[DFT (PBE)] Zr3Ge3N8 (R3): me* = 0.37 mₑ